Crystal & Symmetry & System & Method & Remark & Result \\
\hline
α-cristobalite SiO2(101) surface with 4.9 single silanol groups per nm² & - & C atom (bonded to 3 H and C; 1.4 Å above the adsorbate-free surface's top heavy atom) of intact adsorbed AlEt2Cl, coverage 0.61 per nm² & PBEsol ΔSCF on r²SCAN+rVV10 geometries & not checked against measurements & core-level C 1s binding-energy shift (relative to C bonded to 3 H and C in gaseous AlEt2Cl, a mean over 2 such atoms) -0.76 eV \\
bare (0001) β-Si3N4 & - & C atom (in C5H7O2; bonded to O and 2 C, and to N of the surface; one of 2 alike) of reacted acetylacetone (enol) (split into C5H7O2 (on N and Si) and H (on N)), coverage 0.67 per nm² & r²SCAN ΔSCF on r²SCAN+rVV10 geometries & not checked against measurements; the surface is metastable, as it has a lower form; other products may be lower & C 1s core-level shift (CLS) vs. C bonded to O and 2 C in gas-phase Hacac (C–O 1.25 Å, C–C 1.43–1.50 Å) 0.26 eV; initial-state part of the C 1s shift (relative to C bonded to O and 2 C in gaseous Hacac, C-O 1.25 Å, C-C 1.43 to 1.50 Å) 1.72 eV; final-state (screening) part of the C 1s shift (relative to C bonded to O and 2 C in gaseous Hacac, C-O 1.25 Å, C-C 1.43 to 1.50 Å) -1.46 eV \\
SiO2 on (1-100) 4H-SiC & - & C atom (bonded to 4 Si at 1.86 to 2.03 Å; 2.9 Å from the defect's centre; 1.0 Å into the 4H-SiC from the interface) at interstitial H (charge -1; 1.2 Å into the amorphous SiO2 from the interface) in a stack & PBEsol ΔSCF on HSE06 geometries & atoms' shifts narrowly missed their lab check; one small model of the interface; its carriers may lie in a trap of the stack's own; atoms move off their sites; the H stays a proton, with its electrons on the stack's own atoms & C 1s core-level shift relative to the mean binding energy inside defect-free 4H-SiC -0.59 eV; initial-state contribution to the C 1s core-level shift relative to the mean line position inside defect-free 4H-SiC -0.63 eV; screening contribution to the C 1s binding-energy shift, referenced to the average peak position inside the 4H-SiC without the defect 0.04 eV \\
bare Si(100), with buckled dimers (p(2×2)) & - & C atom (in C4H12NSi; bonded to 3 H and C; one of 2 alike) of reacted SiH2(NEt2)2 (split into C4H12NSi (on Si) and C4H10N (on Si)), coverage 0.42 per nm² & PBEsol ΔSCF on r²SCAN+rVV10 geometries & not checked against measurements; other products may be lower & core-level C 1s binding-energy shift relative to C bonded to 3 H and C in gaseous SiH2(NEt2)2 -0.11 eV \\
bare Al(111) surface & - & C atom (in C2H6Al; bonded to 3 H and Al; one of 2 alike) of the adsorbed product of the step AlHMe2 → AlMe2* + H*, coverage 0.91 per nm² & RPBE ΔSCF on r²SCAN+rVV10 geometries & not checked against measurements; the product may have lower forms & core-level C 1s binding-energy shift (relative to C bonded to 3 H and Al in gaseous AlHMe2, after adding the adsorbate-free surface's work function) -2.30 eV \\
bare Cu(111) & - & C atom (bonded to 3 H and N; one of 2 alike) of intact adsorbed SiH3(NMe2), coverage 1.14 per nm² & r²SCAN ΔSCF on r²SCAN+rVV10 geometries & not checked against measurements & core-level C 1s binding-energy shift (relative to C bonded to 3 H and N in gaseous SiH3(NMe2), after adding the adsorbate-free surface's work function) -0.99 eV; initial-state part of the C 1s shift (relative to C bonded to 3 H and N in gaseous SiH3(NMe2), after adding the adsorbate-free surface's work function) 1.24 eV; final-state (screening) part of the C 1s shift (relative to C bonded to 3 H and N in gaseous SiH3(NMe2), after adding the adsorbate-free surface's work function) -2.23 eV \\
ZrO2(-111) (monoclinic, hydroxylated, bridging OH at 4.5 nm⁻²) & - & C atom (bonded to 3 H and C; C-C 1.53 Å) of intact adsorbed AlEt3, coverage 0.75 per nm² & PBEsol ΔSCF on r²SCAN+rVV10 geometries & not checked against measurements; a bond of the surface opens & C 1s core-level shift with respect to C bound to 3 H and one C in gas-phase triethylaluminum -1.11 eV \\
0.25 ML O(fcc)/Ir(111)-(2×2) & - & C atom (bonded to 3 H and N; C-N 1.38 Å; one of 3 alike) of intact adsorbed Al(NMe2)3, coverage 0.98 per nm² & r²SCAN ΔSCF on r²SCAN+rVV10 geometries & not checked against measurements & core-level C 1s binding-energy shift (relative to C bonded to 3 H and N in gaseous Al(NMe2)3, after adding the adsorbate-free surface's work function) -0.62 eV; initial-state part of the C 1s shift (relative to C bonded to 3 H and N in gaseous Al(NMe2)3, after adding the adsorbate-free surface's work function) 2.58 eV; final-state (screening) part of the C 1s shift (relative to C bonded to 3 H and N in gaseous Al(NMe2)3, after adding the adsorbate-free surface's work function) -3.20 eV \\
bare α-Al2O3(0001) & - & C atom (bonded to 3 H and C; C-C 1.52 Å; one of 8 alike) of intact adsorbed Ta(NtBu)(NEt2)3, coverage 0.73 per nm² & r²SCAN ΔSCF on r²SCAN+rVV10 geometries & not checked against measurements; partly dissociated, with a bond stretched by over 18% & core-level C 1s binding-energy shift (relative to C bonded to 3 H and C in gaseous Ta(NtBu)(NEt2)3, a mean over 8 such atoms) -0.17 eV; initial-state part of the C 1s shift (relative to C bonded to 3 H and C in gaseous Ta(NtBu)(NEt2)3, a mean over 8 such atoms) 0.56 eV; final-state (screening) part of the C 1s shift (relative to C bonded to 3 H and C in gaseous Ta(NtBu)(NEt2)3, a mean over 8 such atoms) -0.73 eV \\
4H-SiC & P63mc & As on Si's site next to C on Si's site, 4H polytype, charge +1, on the Si site with 4 C at 1.88 to 1.89 Å, atom: C with 4 C at 1.67 to 1.68 Å, part of the defect & r²SCAN ΔSCF & such values missed their lab check & C 1s core-level binding energy shift relative to the average over C sites in the perfect crystal 3.90 eV; initial-state term of ΔEB(C 1s) (reference: mean over C sites in the perfect lattice) 4.09 eV; final-state contribution to the C 1s core-level shift relative to the average over C sites in the perfect crystal -0.19 eV \\
bare Ru(0001) surface & - & C atom (in C14H18Ru; bonded to H and 2 C, and to Ru of the surface; C-C 1.44 Å, C-surface Ru 2.26 Å; one of 2 alike) of reacted Ru(EtCp)2 (rearranged), coverage 0.99 per nm² & RPBE ΔSCF on r²SCAN+rVV10 geometries & not checked against measurements; other products may be lower & core-level C 1s binding-energy shift (relative to C bonded to H, 2 C and Ru in gaseous Ru(EtCp)2, a mean over 8 such atoms, after adding the adsorbate-free surface's work function) -0.74 eV \\
Si0.5Ge0.5(100), with OH on each dimer's Si and H on its Ge, on alternate sides of the row & - & C atom (in C4F6; bonded to 2 F and C, and to Si of the surface) of reacted hexafluorobutadiene (inserted into a surface Ge-Si bond), coverage 0.82 per nm² & HSE06 ΔSCF on r²SCAN+rVV10 geometries & not checked against measurements; one random arrangement of the alloy; other products may be lower & C 1s XPS chemical shift referenced to the C atom bonded to C and 2 F in the free C4F6 molecule -2.94 eV \\
fluorinated monoclinic HfO2(-111) surface (18.3 F/nm²) & - & C atom (bonded to 3 H and N; one of 8 alike) of intact adsorbed Sn(NMe2)4, coverage 0.76 per nm² & r²SCAN ΔSCF on r²SCAN+rVV10 geometries & not checked against measurements; the surface is metastable, as it has a lower form; a bond of the surface opens & C 1s core-level shift relative to C bonded to 3 H and N in gas-phase Sn(NMe2)4 1.61 eV; initial-state contribution to the C 1s core-level shift relative to C bonded to 3 H and N in gas-phase Sn(NMe2)4 2.56 eV; ΔEFS(C 1s) relative to C bonded to 3 H and N in gaseous Sn(NMe2)4 -0.95 eV \\
Ge(100)-(2×1), with one H on each dimer atom & - & C atom (in C2H6In; bonded to 3 H and In; one of 2 alike) of reacted InMe3 (split into C2H6In (on Ge) and CH3 (on Ge)), coverage 0.78 per nm² & r²SCAN ΔSCF on r²SCAN+rVV10 geometries & not checked against measurements; other products may be lower & C 1s core-level shift (CLS) referenced to C with 3 H and one In as bonded neighbors in the free TMIn molecule -0.92 eV; initial-state part of the C 1s shift relative to C bonded to 3 H and In in gaseous InMe3 0.63 eV; relaxation contribution to the C 1s BE shift relative to C bonded to 3 H and In in the free InMe3 molecule -1.55 eV \\
GaN(0001) with H2O adsorbed on a quarter of the first-layer Ga atoms and OH on all the others & - & C atom (in C5HF6O2, which has no bond to the surface; bonded to H and 2 C) of reacted hexafluoroacetylacetone (enol) (split into C5HF6O2 (with no bond to the surface) and H (on O)), coverage 0.95 per nm² & HSE06 ΔSCF on r²SCAN+rVV10 geometries & not checked against measurements; the slab has an unscreened polarization field; the surface is metastable, as it has a lower form; other products may be lower & chemical shift ΔEb of the C 1s binding energy relative to the C site bonded to H and 2 C in gas-phase hfacH -2.37 eV \\
bare Co(0001) surface & - & C atom (in C5H5Co; bonded to H, 2 C and Co; one of 5 alike) of the adsorbed product of the step Co(C5H5)(CO)* → Co(C5H5)* + CO* (earlier: CoCp(CO)2 dissociates at its bond to CO), coverage 1.19 per nm² & r²SCAN ΔSCF on r²SCAN+rVV10 geometries & not checked against measurements; the product may have lower forms & core-level C 1s binding-energy shift (relative to C bonded to H, 2 C and Co in gaseous CoCp(CO)2, after adding the adsorbate-free surface's work function) -2.01 eV; initial-state part of the C 1s shift (relative to C bonded to H, 2 C and Co in gaseous CoCp(CO)2, after adding the adsorbate-free surface's work function) 0.17 eV; final-state (screening) part of the C 1s shift (relative to C bonded to H, 2 C and Co in gaseous CoCp(CO)2, after adding the adsorbate-free surface's work function) -2.18 eV \\
aluminum nitride AlN & - & complex formed by Ga replacing Al and C replacing N, charge -1, atom: C with 3 Al at 1.89 Å and 1 Ga at 1.92 Å, part of the defect & HSE06 ΔSCF on r²SCAN geometries & such values missed their lab check & C 1s core-level binding energy shift relative to substitutional C on the N site in charge state -1 0.29 eV \\
InGaZnO4 (amorphous, bare surface) & - & C atom (bonded to 3 H and N; one of 6 alike) of intact adsorbed ZrCp(NMe2)3, coverage 0.86 per nm² & HSE06 ΔSCF on r²SCAN+rVV10 geometries & not checked against measurements; one small patch, and a learned potential made the glass; at best metastable, as a reacted form is lower & ΔBE(C 1s) relative to C bound to 3 H and N in CpZr(NMe2)3 vapor 0.28 eV \\
clean (100) surface of MgO & - & C atom (in a molecule with no bond to the surface; bonded to 3 H and C; one of 2 alike) of intact adsorbed Ru(EtCp)2, coverage 0.71 per nm² & PBEsol ΔSCF on r²SCAN+rVV10 geometries & not checked against measurements & core-level C 1s binding-energy shift (relative to C bonded to 3 H and C in gaseous Ru(EtCp)2) -0.83 eV \\
bare Pt(111) surface & - & C atom (bonded to 3 H and N; one of 2 alike) of intact adsorbed SiMe3(NMe2), coverage 0.94 per nm² & RPBE ΔSCF on r²SCAN+rVV10 geometries & not checked against measurements & core-level C 1s binding-energy shift (relative to C bonded to 3 H and N in gaseous SiMe3(NMe2), after adding the adsorbate-free surface's work function) -0.58 eV \\
C & Fd-3m & Be on C's site next to Ge on C's site, charge 0, atom: C with 3 C at 1.51 to 1.53 Å and 1 Ge at 1.84 Å, 1.8 Å from the defect & r²SCAN ΔSCF & such values missed their lab check; one k-point can split like atoms by about 0.3 eV & ΔEB(C 1s) relative to the perfect crystal -1.25 eV; initial-state contribution to the C 1s core-level shift relative to the perfect crystal -1.12 eV; core-hole screening component of the carbon 1s XPS chemical shift vs. the defect-free crystal -0.13 eV \\
clean (111) surface of Cu2O & - & C atom (in C4H10AlO; bonded to H, O and 2 C) of reacted AlMe2(OiPr) (split into C4H10AlO (on Cu and O) and CH3 (on O)), coverage 0.81 per nm² & HSE06 ΔSCF on r²SCAN+rVV10 geometries & not checked against measurements; another termination may be more stable; the surface is metastable, as it has a lower form; includes a rearrangement of the slab; other products may be lower & ΔBE(C 1s) vs. C bonded to H, O and 2 C in AlMe2(OiPr)(g) -0.02 eV \\
gaseous acetic acid (AcOH) & - & C atom (bonded to 3 H and C), isolated molecule & all-electron r²SCAN ΔSCF on r²SCAN+rVV10 geometries & - & C 1s CLS relative to C coordinated to 4 H in an isolated CH4 molecule 0.71 eV \\